DFT results

## Re2Ba3O9 in C2
HSE06 results
max. atomic moment: 0.36 μ_B
magnetization: 0.12 T
FM stabilisation energy against the most favourable competing order: 40 meV per magnetic atom

## Pd5Co3 in P4/mmm
r2SCAN results
max. atomic moment: 2.25 μ_B
magnetization: 0.84 T
magnitude of the spin polarization at the Fermi level: 62 %
FM stabilisation energy against the most favourable competing order: 18 meV per magnetic atom

## Nb7Ti2S14 in Cmcm
r2SCAN results
remark: the magnetic order is undecided
max. atomic moment: 0.65 μ_B
magnetization: 0.04 T
magnitude of the spin polarization at the Fermi level: 54 %
FM stabilisation energy against the most favourable competing order: -1 meV per magnetic atom

## MoLa3As5 in P21/c
r²SCAN+rVV10 results
max. atomic moment: 1.08 μ_B
magnetization: 0.00 T
magnitude of the spin polarization at the Fermi level: 0.00 %
FM stabilisation energy against the most favourable competing order: -5 meV per magnetic atom